DFT results

## Cu₂MgSSiTe₃ [Cm], (110) face, terminated by half a layer of Mg over Te, from the bulk band edges
HSE06 results
ionization potential: 5.8 eV